Computed values

Formula	Symmetry	Case	Functional	Remark	Result
SiHI2 adsorbed on Si-terminated NbSi2(10-12) precovered with 9.1 Cl per nm²	-	1.53 nm² cell	optB88-vdW//rev-vdW-DF2	the same calculation in rev-vdW-DF2 missed its lab check on clean surfaces; the surface itself rearranges; the layer rearranges into a higher form than its reference, and a lower one may exist; the layer has a lower arrangement that the search missed; the search may have missed a lower arrangement of the layer; may include a further rebuilding of the surface	ΔE_form with HI, SiH4 and H2 gases as the energy reference -1.69 eV
zircon-type HfSiO4	-	(P_Si–La_Hf) defect complex, charge -1, spin 1/2, about C1 symmetry, nucleus: La with 8 O at 2.31 to 2.49 Å, part of the defect, 3.84 Å from the atom with the most spin	DFT-HSE06	this charge is never the stable one; the isotropic part lacks core polarization	¹³⁹La isotropic hyperfine coupling constant 3.40 MHz; anisotropic ¹³⁹La hyperfine coupling constant b (A∥ = a + 2b) 0.40 MHz
RhSi	Pnma	V on Si's site, rich limits set by the pure elements or spontaneous vacancies, ignoring other compounds	RPBE on r2SCAN geometries	not checked against measurements	V impurity formation energy in the Rh-rich limit, referenced to bulk V 0.46 eV; V impurity formation energy in the Si-rich limit, referenced to bulk V 2.04 eV
the reaction SiH2Cl2* → SiHCl2* + H* on Si-terminated tetragonal WSi2(112) precovered with 4.8 CH3 per nm²	-	1.24 nm² cell	harmonic transition-state theory on r2SCAN+rVV10//rev-vdW-DF2	the same calculation in rev-vdW-DF2 missed its lab check on clean surfaces' barriers; the surface itself rearranges; the layer rearranges into a higher form than its reference, and a lower one may exist; the saddle is mainly another motion than the bond's breaking	log10 of the backward rate constant in site⁻¹ s⁻¹ at 300 °C and unit coverages 0.0
IrO2	P4_2/mnm	Pd_O center	optB86b-vdW on r2SCAN geometries	not checked against measurements	solution energy of Pd relative to bulk Pd and O2 6.21 eV
aqueous cleavage of the Si-Ge bond of Si(OH)-Ge at a corner of a ten-atom cage cut from silicon and capped with H, as on a (111) face, with Si elsewhere (a cluster model of SiGe) by F⁻	-	3 further explicit waters, etchant at 1 mol/L, associative path	ωB97M-V/SMD//B3LYP-D4	this method missed its lab check; ωB97M-V's barriers for Ge and SiGe are far above those from measured etch rates	gas-phase electronic contribution to the activation free energy at 25 °C -104.3 kJ/mol; continuum solvation contribution to the Gibbs energy of activation at 25 °C 107.0 kJ/mol; contribution of the zero-point energy change to the free energy of activation at 25 °C -5.0 kJ/mol; thermal enthalpy correction to ΔG‡ (excluding ZPE) at 25 °C -1.6 kJ/mol; contribution of the entropy of activation to ΔG‡ at 25 °C (−TΔS‡) 59.6 kJ/mol
diamond-cubic Ge	-	(Bi_Ge–As_Ge) defect complex, net spin 0 μB at charge +2 and 1 μB at charge +1	HISS	one charge is never the lowest (negative U); the pair isn't bound at some charges	mass-weighted atomic displacement between the relaxed +2 and +1 charge states 2.84 amu^½ Å; max. atomic displacement, +2/+1 0.20 Å
amorphous InGaZnO4 with 6.9 OH per nm²	-	band of the rock of CH3 bonded to C (the highest in wavenumber of 4 such; one mode per cell) at the reacting site before the step O-AlMe(OiPr)* + H2O → O-Al(OH)(OiPr)* + CH4 (earlier: AlMe2(OiPr) monomer binds at O-H and loses Me as CH4), 1.2 nm² cell	r2SCAN+rVV10	one small patch, and a learned potential made the glass	portion of the band attributable to the stated motion 70 %
antiparallel MgBr2/SnSe2 heterobilayer with AbC AcB stacking (MgBr2 on top)	-	sites lettered from the bottom, anions in capitals, strained to a common lattice	HSE06 on r2SCAN+rVV10 geometries	not checked against measurements	VB maximum at 0.25 of the Γ-to-M segment (upper vacuum level set to zero) -6.452 eV; VBM weight on layer 1 from the bottom 100 %; VBM weight on layer 2 from the bottom 0.00 %; conduction band minimum at M relative to the top vacuum level -4.965 eV; wavefunction weight on layer 1 from the bottom at the conduction band edge E_c 99 %; wavefunction weight on layer 2 from the bottom at the conduction band edge E_c 1 %
polar o-phase (Pca21) ZrO2 (111) layer between two grounded Pd (111) contacts	-	6 cation planes thick, fcc Pd strained to fit the film, abrupt single-domain model, polarization counted from cubic fluorite, at the interface that the polarization points toward	r2SCAN+rVV10	not checked against measurements	interfacial O–Pd contact density (O in the film, Pd in the electrode) 6.6 per nm²; minimum d(O–Pd) across the interface (film O, electrode Pd) 2.06 Å; ⟨d⟩ of O(film)–Pd(electrode) contacts 2.11 Å; interfacial Zr–Pd contact density (Zr in the film, Pd in the electrode) 30.6 per nm²; minimum d(Zr–Pd) across the interface (film Zr, electrode Pd) 2.86 Å; ⟨d⟩ of Zr(film)–Pd(electrode) contacts 3.32 Å
amorphous In2O3	-	In atom (bonded to 6 O; 3.30 Å from the defect) at interstitial H (charge -1; as H on metal; nearest metals In at 1.8 Å, In at 2.0 Å, In at 2.9 Å, In at 3.1 Å and In at 3.1 Å)	HSE06 on r2SCAN geometries	such values missed their lab check, which had only other elements; a learned potential made the glass; usually not the lowest form at this charge; includes a lasting rearrangement of the glass	¹¹⁵In nuclear quadrupole coupling constant (C_Q) 175 MHz
parallel-plate capacitor of wurtzite-type Al0.67Sc0.33N(0001) with both Mo(110) plates grounded	-	8 cation planes thick, ordered alloy with zigzag chains of the rarer cation, bcc Mo strained to fit the film, abrupt single-domain model, with W in place of the metal of the electrode's first plane at its top interface	TASK on r2SCAN+rVV10 geometries	not checked against measurements; such voltages were far off in lab checks, mostly with the wrong sign	V_bi at D = 0 (top electron barrier minus bottom) 0.00 V
V_O near the a-La2O3/a-SiO2 interface	-	5.8 Å into the amorphous La2O3 from interface 2, at a site bonded to 3 La, Fermi level at the VBM of amorphous La2O3, against O2 molecules	DFT-HSE06	one site in one model; not checked against measurements	defect formation energy in charge state +1 1.62 eV; defect formation energy in charge state 0 5.87 eV
amorphous Ga-Zn oxide (Ga:Zn = 1:1)	-	O vacancy holding one H (charge 0; as H on metal; the missing O was bonded to 1 Ga and 2 Zn; nearest metals Zn at 1.6 Å, Ga at 1.9 Å, Zn at 1.9 Å, Ga at 3.3 Å and Ga at 3.4 Å)	DFT-r2SCAN	not checked against measurements; a learned potential made the glass; this form is never the stable one in HSE06	rms width of the whole ESR spectrum from In, Ga and H hyperfine coupling 124.2 mT; rms width of the whole ESR spectrum from In, Ga and H hyperfine coupling with the dominant nucleus omitted 6.9 mT; spin delocalization (participation ratio, fraction of the ~160-atom cell) 0.033
wet-chemical oxidation of the Si-C bond of Si(OSiH3)(OH)2-CH3 (low-k organosilicate cluster model) by aqueous CH3CO3H	-	3 further explicit waters, etchant at 1 mol/L, multistep oxidation	LC-ωPBE-D3(BJ)/SMD//B3LYP-D4	this method missed its lab check	ΔG_RC relative to isolated reactants (T = 25 °C) 18.7 kJ/mol; free energy of activation from the separated reactants to the first transition state at 25 °C (Si–O bond formation with 4 hydrogen transfers) 105.8 kJ/mol; G(adduct intermediate) − G(separated reactants) at 25 °C 65.0 kJ/mol; Gibbs energy of the second transition state relative to the separated reactants (C-O forms, Si-C breaks, O-O breaks and 3 H transfers, 25 °C) 183.9 kJ/mol; free energy of the product complex with respect to the isolated reactants at 25 °C -319.8 kJ/mol
hydrogen interstitial (H_i) in amorphous In-Si oxide with In:Si = 14:1	-	charge -1, as a hydroxyl whose O is bonded to In at 2.23 Å, In at 2.29 Å, In at 2.32 Å, with the next O 1.92 Å from H	DFT-r2SCAN	a learned potential made the glass; this method's wavenumbers just missed their lab check	O-H stretching mode frequency (harmonic) 3507 cm⁻¹; O-H bond length 0.977 Å; Bader charge of H 0.56 e